{"formula": "AlN", "case": "scandium at the aluminum position next to a nitrogen-site vacancy, charge +2, spin 1/2, about Cs symmetry, nucleus: Al with 4 N at 1.86 to 1.91 Å, 6.17 Å from the atom with the most spin, mean of 2 alike", "xc": "HSE06", "quadrupole coupling eQVzz/h of ²⁷Al [MHz]": -3.53, "field-gradient asymmetry η": 0.86, "net spin on the atom (in its Voronoi cell) [electrons]": 0.003, "net s spin on the atom (in its PAW sphere) [electrons]": 0.001, "net p spin on the atom (in its PAW sphere) [electrons]": 0.001, "net d spin on the atom (in its PAW sphere) [electrons]": 0.001}